DFT results

LAK with a full core hole on r2SCAN geometries predicts that an O atom (neighbours Zn at 1.96 Å (which has 4 O), In at 2.03 Å (5 O), In at 2.13 Å (6 O)) in melt-quenched amorphous InGaZnO4 (quench rate 270 K/ps) (non-defective cell, melt-quench realization 6, spectrum broadened by 1 eV, photon energies calibrated using the experimental ZnO peak) (remark: such values missed their lab check; a learned potential made the glass) has an O K-edge absorption onset at a cross section of 0.25 Mb of 530.88 eV, a spectral centroid Ec of the oxygen K-edge absorption in the range 528 to 548 eV of 537.98 eV, an oxygen K-edge absorption peak energy (1st of 3 peaks) of 532.8 eV, an energy of the 2nd of 3 maxima in the oxygen K-edge X-ray absorption spectrum of 535.7 eV and a position of the 3rd of 3 oxygen K-edge X-ray absorption peaks of 537.9 eV.